Simulation summary

Crystal  Symmetry  Case  Theory  Remark  Result  expt.
KNaSmNbO5  P4/nmm, no. 129  neutral vacancy on the K sublattice, 36-atom cell  GGA-PBEsol  -  total spin moment ms of the cell 19 μB; maximum local spin moment 4.886 μB  -
NiCu3  P4/mmm, no. 123  (110) face, 3.5 Å film  HISS  doubtful: it includes the strain energy of another functional's geometry  surface energy γ 1.24 J/m^2  -
CuTi4InSe8  I-4m2  neutral Se vacancy (next to 1 Cu and 3 Ti), 28-atom cell, from the pure elements  PET-OMat-S (machine-learned potential)  -  defect formation enthalpy ΔHf 3.31 eV  -
Pd13Cu3  Amm2, no. 38  neutral C interstitial, 32-atom cell, Pd-rich  SOGGA  doubtful: it includes the strain energy of another functional's geometry  defect formation enthalpy ΔHf 0.09 eV  -
AuIn6Bi2  P2/m, no. 10  (110) face, 7.6 Å film  MS1  -  N(E) within ~0.2 eV of EF 0.375 states/eV per atom  -
ScHf2B6  P-31m, no. 162  neutral Sc antisite on the Hf site, 27-atom cell  r²SCAN  doubtful  N(E) within ~0.4 eV of EF 0.195 states/eV per atom  -
TiAlV2C4  C2/m, no. 12  -  r²SCAN  -  V/N 9.3 A^3/atom  -
Y6AuAg5  P2/m, no. 10  -  r²SCAN  -  V/N 23.6 A^3/atom  -
Cu3N  Pm-3m  -  HSE  -  computed largest gap near EF 0.892 eV; computed energy separation between the highest filled and lowest empty states 0.892 eV  optical gap = 1.92 eV (anti-ReO3, UV-vis absorption)
InGa4BP6  P1, no. 1  -  rSCAN  -  computed largest gap near EF 0.820 eV; computed energy separation between the highest filled and lowest empty states 0.820 eV  -
Zr3Pt2AuAl3  P31m  Fe substituting for Pt, 1 in 6  HSE  -  N(E) within ~0.4 eV of EF 0.282 states/eV per atom  -
Ga7P6Sb  R3m, no. 160  neutral vacancy on the Ga sublattice (site 6 of 7), 42-atom cell  HSE  doubtful  total spin moment ms of the cell 1 μB; maximum local spin moment 0.133 μB  -
Sr2Rh2Ga3  C2/m  Ni substituting for Rh, 1 in 8  DFT-LDA  doubtful: it includes the strain energy of another functional's geometry  substitution energy 0.77 eV  -
HfTi5C3N3  P4mm, no. 99  neutral vacancy on the Hf sublattice, 48-atom cell  v2-sregTM  -  N(E) within ~0.4 eV of EF 0.272 states/eV per atom  -
wurtzite manganese(II) selenide  -  (10-10) face, 7.2 Å film  HSE  not the ground state  magnetic moment 2.50 μ_B/atom  -
MgRh2Si  Fm-3m, no. 225  (110) face, 6.3 Å film  DFT-LDA  -  vacuum work function 4.53 eV  -
ZrAu2Al2  P4/nmm, no. 129  (100) face, 6.1 Å film  DFT-LDA  -  vacuum work function 4.43 eV  -
Hf3RhCo2  Cmmm, no. 65  (100) face, 9.0 Å film  optPBE-vdW  -  N(E) within ~0.2 eV of EF 0.661 states/eV per atom  -
Ag2InGaSe2Te2  C2, no. 5  (100) face, 15.6 Å film  HSEsol  -  electron affinity 5.01 eV  -
BaFeN3  P-1, no. 2  -  HSE  doubtful: the average over energy may be far from the value at the Fermi level itself, and can even change the other way  N(E) within ~0.4 eV of EF 0.070 states/eV per atom  -
Pb2SeTe  P4/nmm  (101) surface, 8.4 Å film  vdW-DF-cx  -  electron affinity 4.04 eV  -
Ti4WAl2C3  R3m, no. 160  neutral vacancy on the Ti sublattice (site 3 of 4), 40-atom cell  GGA-PBEsol  -  N(E) within ~0.4 eV of EF 0.469 states/eV per atom  -
BaSrTl2I6  R3, no. 146  -  vdW-DF-cx  -  computed largest gap near EF 3.525 eV; computed energy separation between the highest filled and lowest empty states 3.525 eV  -
FeSi4As4  P1, no. 1  -  SevenNet-l3i5 (machine-learned potential)  -  V/N 18.4 A^3/atom  -
TaIrAl  P-62m, no. 189  neutral Ta antisite on the Al site, 27-atom cell  GGA-PBEsol  -  N(E) within ~0.4 eV of EF 0.496 states/eV per atom  -
RhPt8Al2  C2/m, no. 12  -  GGA-PBEsol  -  V/N 14.6 A^3/atom  -
HfSn4SSe9  -  P substituting for Se (site 2 of 9) in a sheet, 1 in 18  r2SCAN+rVV10  doubtful  total spin moment ms of the cell 0.333 μB; maximum local spin moment 0.134 μB  -
InBi (indium bismuthide)  P4/nmm, no. 129  Hf substituting for In, 1 in 16  vdW-DF3-opt1  doubtful: it includes the strain energy of another functional's geometry  substitution energy 0.69 eV  -
Fe3Ir  R-3m, no. 166  (0001) face, 4.3 Å film  r²SCAN  doubtful: it includes the strain energy of another functional's geometry  surface energy γ 2.71 J/m^2  -
Ti3W2Zn  P4/mmm, no. 123  -  PET-OMat-S (machine-learned potential)  without LO-TO splitting  ω_max(Γ) 271 1/cm  -
YAuO2  R-3m  (11-20) surface, 12.4 Å film  r²SCAN  -  valence band maximum below the vacuum level 4.51 eV  -
Ga2Al4AsSb5  P3m1, no. 156  Pb substituting for Al (site 2 of 4), 1 in 16  r²SCAN  -  a-axis lattice constant 4.324 Å; unit cell dimension c 21.18 Å; average distance from the dopant site to its 4 nearest neighbors 2.906 Å; relative change in volume per atom 1.585 %  -